According to DFT-HSE06, C on O's site in alpha-Al2O3 (space group R-3c) (charge 0, spin 1, about C2 symmetry, nucleus: Al with 5 O at 1.83 to 2.06 Å and 1 C at 2.09 Å, 2.09 Å from the atom with the most spin, mean of 2 alike) (remark: the isotropic part lacks core polarization) has an a_iso(²⁷Al) of 37.8 MHz and a ²⁷Al dipolar hyperfine coupling b (A∥ = a_iso + 2b) of 6.39 MHz.